Simulation summary

Crystal; Case; Theory; Remark; Adsorption energy ΔE_ads of the unreacted species (more negative = more strongly bound) [eV]; Energy of the separated products relative to the separated reactants [eV]; Energy of the adsorbed products relative to the separated reactants [eV]; Energy required to desorb the volatile reaction product [eV]
H-terminated Ge(111) (one H per surface Ge atom); etch step (*Ge)SiH2(OH) + H2O(g) → *GeH + SiH2(OH)2(g) (H2O breaking the last Si-Ge back bond), 1.25 nm² surface cell; HSE06-D3(BJ)//r2SCAN+rVV10; not checked against measurements; -0.37; -0.44; -0.74; 0.30